DFT results

- TiMnCo₄ in F-43m, no. 216, neutral vacancy on the titanium sublattice, 24-atom host supercell: DFT-PBEsol mean outward relaxation of the nearest neighbours around the defect -0.023 Å, largest displacement of a host atom 0.060 Å
- Al₃B₂N₅ in R3m, no. 160, neutral vacancy on the aluminum sublattice (site 2 of 3), 40-atom host supercell: DFT-r2SCAN mean outward relaxation of the nearest neighbours around the defect 0.101 Å, largest displacement of a host atom 0.151 Å